Ca$_{2}$Mg$_{12}$In$_{7}$ in P$\bar{3}$, no. 147 / r2SCAN meta-GGA / volume 24.0 Å³ per atom
Bi$_{11}$Sb in Cm, no. 8 / r2SCAN+rVV10 / volume 35.1 Å³ per atom
Ta$_{5}$NbW$_{6}$ in Immm, no. 71 / r2SCAN meta-GGA / volume 16.8 Å³ per atom
Rb$_{2}$PbBr$_{4}$ in Pbam, no. 55 / r2SCAN+rVV10 / volume 37.9 Å³ per atom
Ca$_{3}$NiZn$_{3}$ in C2/m, no. 12 / r2SCAN meta-GGA / volume 22.9 Å³ per atom
Nb$_{4}$CoNi in P4/mcc, no. 124 / r2SCAN meta-GGA / volume 15.5 Å³ per atom
Cs$_{2}$Co$_{2}$PtSe$_{4}$ in Fmmm, no. 69 / r2SCAN+rVV10 / volume 26.8 Å³ per atom
MgV$_{4}$O$_{8}$F$_{4}$ in P1, no. 1 / r2SCAN+U / volume 12.4 Å³ per atom
Y$_{2}$ScPt$_{2}$In$_{3}$ in Amm2, no. 38 / r2SCAN meta-GGA / volume 22.3 Å³ per atom
SrCuPuO$_{5}$ in C2/c, no. 15 / r2SCAN meta-GGA / volume 14.9 Å³ per atom
RbCdVF$_{6}$ in Imma, no. 74 / r2SCAN+U / volume 15.5 Å³ per atom
Cs$_{2}$Ce$_{2}$ScS$_{6}$ in C2/m, no. 12 / r2SCAN+rVV10 / volume 31.0 Å³ per atom
CaSbO$_{2}$At in Cmcm, no. 63 / r2SCAN meta-GGA / volume 21.5 Å³ per atom
Sm(NH$_{2}$SO$_{3}$)$_{3}$·H$_{2}$O in P$\bar{1}$, no. 2 / r2SCAN+rVV10 / volume 10.4 Å³ per atom
ordered ZnGa$_{1.5}$Al$_{0.5}$ in P2$_{1}$/m, no. 11 / r2SCAN meta-GGA / volume 18.1 Å³ per atom
MgCo$_{3}$(P$_{2}$O$_{7}$)$_{2}$ in P2$_{1}$/c, no. 14 / r2SCAN+U / volume 10.7 Å³ per atom